Formula  System  Functional  Remark  Specific resistance added to the clean boundary's [fΩ m²]  Specific resistance [fΩ m²]  Mean electron reflection probability [%]  Landauer conductance per area [×10¹⁵ S/m²]
Ta at the Σ3 (111)[1-10] symmetric tilt grain boundary (coherent twin) in fcc Rh  substituting for Rh, 3.2 solute atoms per nm²  LAK + Landauer transport  the same calculation in r2SCAN missed its lab check on pure metals' clean boundaries; may not be converged  0.166  0.233  34.3  1.469